Computed values

HfZrNb2O8 (I-42m, no. 121) by PBE (remark: doubtful: it includes the strain energy of another functional's geometry) -> ΔH_mix relative to HfNbO4 (P-4m2) and ZrNbO4 (P-4m2) -0.273 meV/atom